Simulation summary

mBEEF run on tetragonal magnesium bismuth oxide (Mg4Bi2O) in I4/mmm, no. 139 finished: calculated bandgap energy = 0.00 eV
WC run on rhombohedral NiP2Si in R3m, no. 160 (remark: doubtful: it includes the strain energy of another functional's geometry) finished: energy per atom referenced to the P-4m2 atomic arrangement = 30.70 meV per atom
EAM (force field) run on Co4Cu3Ni in Immm finished: K_0 = 157 GPa
MACE-MPA-0 (machine-learned potential) run on monoclinic Sb2Sc3Te in C2/m, no. 12, C2/m-type ordering finished: E_f = -1.04 eV/atom
PET-OMat-S (machine-learned potential) run on tetragonal vanadium nickel silicide (V5NiSi2) in P-4m2, no. 115 finished: arithmetic mean of the Voigt and Reuss shear moduli = 72.95 GPa, modulus of elasticity (Hill average) = 192.7 GPa, elastic tensor component C11 = 267.9 GPa, elastic tensor component C12 = 147.9 GPa, elastic tensor component C13 = 109.5 GPa, elastic tensor component C33 = 349.7 GPa
AM05 run on tetragonal TaCu4Al3 intermetallic in P4/mmm, no. 123 (remark: doubtful: it includes the strain energy of another functional's geometry) finished: E_f = -0.17 eV/atom
r²SCAN run on TaNbV2Cr2 in Imm2 finished: cell parameter a = 4.902 Å, cell parameter along the b axis = 5.028 Å, cell length c = 6.981 Å, crystallographic density D_x = 9.260 g cm⁻³, nearest-neighbor distance averaged over all atoms = 2.602 Å
PBEsol+SOC run on Co3Ge in P63/mmc finished: net magnetization = 0.81 μ_B/atom